Computed values

We ran PBE+D3(BJ) on NbW₃S₃Se₅ [Cm] (uniaxially strained by -1% along [001]) (remark: doubtful) and found that its electronic density of states near the Fermi level (within about 0.4 eV) is 0.270 states/eV per atom.
We ran GGA-PBE on the Zr-Mn-Sn compound ZrMnSn₂ [Pmm2] (ferromagnetic (001) sheets with alternating magnetization) and found that its electronic density of states near the Fermi level (within about 0.4 eV) is 0.774 states/eV per atom, its largest on-site spin moment is 4.008 Bohr magnetons and its total energy relative to the ferromagnetically initialized calculation is 54.79 meV per Mn atom.
When magnesium chromium sulfide (MgCr₄S₈) [R3m] (uniaxially strained by +1.5% along [112̄0]) is calculated with DFT-LDA (remark: doubtful: the average over energy may be far from the value at the Fermi level itself, and can even change the other way), the electronic density of states near the Fermi level (within about 0.4 eV) is 0.402 states/eV per atom.
We ran GFN1-xTB (tight binding) on ordered Sn₀.₂₅Si₁.₇₅GeC [P3m1] and found that its electronic density of states near the Fermi level (within about 0.4 eV) is 0.171 states/eV per atom.
We ran r²SCAN on VMo₃Ge₄Si₄ [Imm2] and found that its electronic density of states near the Fermi level (within about 0.4 eV) is 0.270 states/eV per atom.
We ran BLYP on tetragonal Nb₃Si and found that its electronic density of states near the Fermi level (within about 0.4 eV) is 0.731 states/eV per atom.
When Ta5VN6 [Cm] is calculated with r²SCAN (remark: doubtful), the electronic density of states near the Fermi level (within about 0.4 eV) is 0.153 states/eV per atom.
We ran PBE+D3(BJ) on the Cu-Cd compound Cu₂Cd₅ [P6₃/mmc] and found that its electronic density of states near the Fermi level (within about 0.4 eV) is 0.234 states/eV per atom.
Experimentally, Fe (γ (fcc)) has an ordered moment of 0.7 μB (for Fe, precipitates in fcc copper, 1.5-4.6 K, neutron diffraction). When Fe [I4/mmm] is calculated with DFT-LDA (remark: doubtful), the electronic density of states near the Fermi level (within about 0.4 eV) is 1.590 states/eV per atom and the largest on-site spin moment is 0.000 Bohr magnetons.
When RuCo3NiSi10 [Cm] (at 12 GPa) is calculated with GGA-PBEsol, the electronic density of states near the Fermi level (within about 0.4 eV) is 0.321 states/eV per atom.
We ran WC on chromium molybdenum nitride (CrMo₇N₈) [P3m1] and found that its electronic density of states near the Fermi level (within about 0.4 eV) is 0.442 states/eV per atom.
When tungsten molybdenum carbide (WMoC) [Pnc2] (uniaxially strained by +3% along [100]) is calculated with GGA-PBEsol, the electronic density of states near the Fermi level (within about 0.4 eV) is 0.516 states/eV per atom, the elastic strain energy is 13.19 meV per atom and the uniaxial normal stress (compression negative) is 11.61 GPa.